r²SCAN predicts that Mg2AuGa in P21/m has a shear elastic modulus of 30 GPa and an E of 78 GPa.
r²SCAN+rVV10 gives tetragonal Sc4SbTe3 in I4/mmm, #139 a shear elastic modulus of 37 GPa and an E of 95 GPa.
r²SCAN+rVV10 predicts that tetragonal MgRhSn4 in I4/mcm, #140 has a shear elastic modulus of 26 GPa and an E of 69 GPa.
r²SCAN gives tetragonal Pd6SnBi2 in I4mm, #107 a shear elastic modulus of 30 GPa and an E of 82 GPa.
r²SCAN gives CrCoSi in Pnma a shear elastic modulus of 125 GPa and an E of 301 GPa.
r²SCAN+U predicts that MnZr(BO3)2 in R-3 has a shear elastic modulus of 67 GPa and an E of 174 GPa.
r²SCAN gives orthorhombic BaRh3Si2 in Imma, #74 a shear elastic modulus of 76 GPa and an E of 195 GPa.
r²SCAN+rVV10 gives monoclinic InRe4C14O14I3 in C2/c, #15 a shear elastic modulus of 6 GPa and an E of 15 GPa.
r²SCAN gives orthorhombic Pd5In3 in Pbam, #55 a shear elastic modulus of 35 GPa and an E of 96 GPa.
r²SCAN predicts that trigonal TaVGeC in P-3m1, #164 has a shear elastic modulus of 104 GPa and an E of 267 GPa.
r²SCAN+D4 gives AsS in Pbcn a shear elastic modulus of 15 GPa and an E of 37 GPa.
r²SCAN predicts that Tm2Sn2O7 in Fd-3m has a shear elastic modulus of 107 GPa and an E of 271 GPa.
r²SCAN gives hexagonal Ca2Ni6P3 in P-62m, #189 a shear elastic modulus of 70 GPa and an E of 179 GPa.
r²SCAN gives hexagonal CaPd4Ga6 in P-6m2, #187 a shear elastic modulus of 26 GPa and an E of 73 GPa.
r²SCAN predicts that anhydrous carnotite (KUVO6) has a shear elastic modulus of 19 GPa and an E of 49 GPa.
r²SCAN+rVV10 gives monoclinic SrPt(PO4)2 in C2/m, #12 a shear elastic modulus of 45 GPa and an E of 115 GPa.
r²SCAN+U+rVV10 predicts that α-strontium manganite in P63/mmc, #194 has a shear elastic modulus of 84 GPa and an E of 212 GPa.
r²SCAN+rVV10 gives trigonal Sc2In4O9 in P-3c1, #165 a shear elastic modulus of 73 GPa and an E of 193 GPa.
r²SCAN predicts that monoclinic mercurous nitrate in P21, #4 has a shear elastic modulus of 7 GPa and an E of 18 GPa.
r²SCAN gives Er5S7 in C2/m a shear elastic modulus of 44 GPa and an E of 114 GPa.
r²SCAN predicts that hexagonal EuGaGe in P63/mmc, #194 has a shear elastic modulus of 44 GPa and an E of 104 GPa.
r²SCAN gives monoclinic Y5W2O12 in C2/m, #12 a shear elastic modulus of 79 GPa and an E of 205 GPa.
r²SCAN+rVV10 predicts that monoclinic Ag16Hg8CrSn7Se8S24 in Cm, #8 has a shear elastic modulus of 12 GPa and an E of 35 GPa.
r²SCAN+rVV10 gives triclinic AuIn8As7S32 in P1, #1 a shear elastic modulus of 11 GPa and an E of 29 GPa.